tetragonal ScVO₄(110) covered by cubic LaSb(100) | r2SCAN+rVV10 (remark: this method failed a lab check: work of separation) | interface separation energy: 0.73 J/m²
F-43m CdSe(110) on Pnnm CaCl2(010) | r2SCAN+rVV10 | interface separation energy: 0.73 J/m² | shortest interfacial contact distance: 2.63 Å | interface dipole: -0.25 eV
trigonal Mg₄Ta₂O₉(0001) covered by hexagonal AlN(10-10) | r2SCAN+rVV10 | interface separation energy: 2.02 J/m² | shortest interfacial contact distance: 1.88 Å | interface dipole: 2.41 eV
L12 Ni₃Si(100) covered by CsCl-type HoHg(100) | r2SCAN+rVV10 | interface separation energy: 4.22 J/m² | shortest interfacial contact distance: 2.40 Å | contact potential difference V_CPD: -1.64 eV